## gas-phase proton-transfer reaction SiHClI$_{2}$ + HI → SiHI$_{3}$ + HCl
ωB97M-V//ωB97X-D3(BJ) results
remark: this method missed its lab check on activation energies
enthalpy of the singlet transition state relative to the separated reactants at 298 K: 168.1 kJ mol⁻¹

## gas-phase protolysis PtH(CH3)2Cp + H2 → PtH2(CH3)Cp + CH4
PBE0-D3(BJ)//ωB97X-D3(BJ) results
remark: the same calculation in ωB97M-V missed its lab check on activation energies; part of the path wasn't followed, so the barrier may be higher
enthalpy of the singlet transition state relative to the separated reactants at 298 K: 172.6 kJ mol⁻¹

## gas-phase abstraction by OH from the cobalt complex Co(tmeda)Cl$_{2}$, yielding Co(CH$_{3}$N(CH$_{3}$)CH$_{2}$CHN(CH$_{3}$)CH$_{3}$)Cl$_{2}$ and H$_{2}$O, tmeda: tetramethylethylenediamine
PW6B95-D3(BJ)//ωB97X-D3(BJ) results
remark: the same calculation in ωB97M-V missed its lab check on activation energies; spin-contaminated; part of the path wasn't followed, so the barrier may be higher; a far lower saddle may exist
activation enthalpy at 298 K relative to the separated reactants on the triplet surface: -5.8 kJ mol⁻¹

## gas-phase formation of SiH$_{2}$ISiCl$_{3}$ and SiCl$_{3}$I from SiH$_{2}$I$_{2}$ and Si$_{2}$Cl$_{6}$ by silylation
PBE0-D3(BJ)//ωB97X-D3(BJ) results
remark: not checked against measurements; a lower saddle may exist
enthalpy of the singlet transition state relative to the separated reactants at 298 K: 274.0 kJ mol⁻¹

## gas-phase protolysis NbCp(CO)4 + HCOOH → Nb(HCOO)(CO)4 + CpH
PW6B95-D3(BJ)//ωB97X-D3(BJ) results
remark: the same calculation in ωB97M-V missed its lab check on activation energies
enthalpy of the singlet transition state relative to the separated reactants at 298 K: 150.0 kJ mol⁻¹

## gas-phase protolysis Pt(MeCp)(CH3)3 + PH3 → Pt(MeCp)(CH3)2(PH2) + CH4
PBE0-D3(BJ)//ωB97X-D3(BJ) results
remark: the same calculation in ωB97M-V missed its lab check on activation energies
enthalpy of the singlet transition state relative to the separated reactants at 298 K: 137.7 kJ mol⁻¹

## the gas-phase protolysis Al(CH3CH(CH3)O)(CH3)2 + CH3C(O)OH → Al(CH3CH(CH3)O)(CH3C(O)O)(CH3) + CH4
PBE0-D3(BJ)//ωB97X-D3(BJ) results
remark: the same calculation in ωB97M-V missed its lab check on activation energies
enthalpy of the singlet transition state relative to the separated reactants at 298 K: -82.7 kJ mol⁻¹

## gas-phase protolysis Co(EtCp)2 + HI → Co(EtCp)I + EtCpH, EtCpH: 1-ethylcyclopentadiene
PW6B95-D3(BJ)//ωB97X-D3(BJ) results
remark: the same calculation in ωB97M-V missed its lab check on activation energies
ΔH$_{act}$ at 298 K (quartet PES, separated reactants as zero): 62.6 kJ mol⁻¹

## the gas-phase protolysis GaF3 + CH3C(O)OH → Ga(CH3C(O)O)F2 + HF
CCSD(T)//ωB97X-D3(BJ) results
remark: the same calculation in ωB97M-V missed its lab check on activation energies; the saddle lies below the separated products; its basis overbinds saddles with such heavy atoms, so the barrier is probably too low
enthalpy of the singlet transition state relative to the separated reactants at 298 K: -74.4 kJ mol⁻¹

## vapor-phase ligand metathesis of HfHCl$_{3}$ with SiH$_{4}$ giving HfH$_{2}$Cl$_{2}$ and SiH$_{3}$Cl
r2SCAN-D4//ωB97X-D3(BJ) results
remark: not checked against measurements; the saddle lies below the separated products
enthalpy of the singlet transition state relative to the separated reactants at 298 K: 96.3 kJ mol⁻¹

## gas-phase ligand exchange SiH2I2 + Al(N(CH3)2)3 → SiH2IN(CH3)2 + Al(N(CH3)2)2I
r2SCAN-D4//ωB97X-D3(BJ) results
remark: not checked against measurements
enthalpy of the singlet transition state relative to the separated reactants at 298 K: 1.1 kJ mol⁻¹

## oxidative addition reaction IrCl3 + CH3CH2I → Ir(C2H5)Cl3I in the gas phase
r2SCAN-D4//ωB97X-D3(BJ) results
remark: the same calculation in ωB97M-V missed its lab check on activation energies; part of the path wasn't followed, so the barrier may be higher; strong spin-orbit coupling is left out; backside and radical paths weren't searched
enthalpy of the singlet transition state relative to the separated reactants at 298 K: -39.5 kJ mol⁻¹

## gas-phase transfer of the ethyl ligand from CpRu(CO)2Et to BCl$_{3}$, yielding CpRu(CO)2Cl and BCl$_{2}$CH$_{2}$CH$_{3}$
r2SCAN-D4//ωB97X-D3(BJ) results
remark: not checked against measurements
enthalpy of the singlet transition state relative to the separated reactants at 298 K: 44.5 kJ mol⁻¹

## WOF$_{4}$(g) + HN(CH$_{3}$)$_{2}$(g) → WO(N(CH$_{3}$)$_{2}$)F$_{3}$(g) + HF(g)
PW6B95-D3(BJ)//ωB97X-D3(BJ) results
remark: the same calculation in ωB97M-V missed its lab check on activation energies
enthalpy of the singlet transition state relative to the separated reactants at 298 K: 21.6 kJ mol⁻¹

## gas-phase reaction MoO2(acac)2 + cyclo[NHSiH2NHSiH2] → MoO(cyclo[NSiH2NHSiH2])(acac)2(OH), second reactant: a molecular model of a silazane ring of two Si; surface modeled: silicon nitride; acac: acetylacetonate
PW6B95-D3(BJ)//ωB97X-D3(BJ) results
remark: not checked against measurements; a structure keeps a stray imaginary mode
enthalpy of the singlet transition state relative to the separated reactants at 298 K: 121.2 kJ mol⁻¹

## the gas-phase protolysis WO2ClI + HI → WO2I2 + HCl
CCSD(T)//ωB97X-D3(BJ) results
remark: the same calculation in ωB97M-V missed its lab check on activation energies; its basis overbinds saddles with such heavy atoms, so the barrier is probably too low
enthalpy of the singlet transition state relative to the separated reactants at 298 K: 54.4 kJ mol⁻¹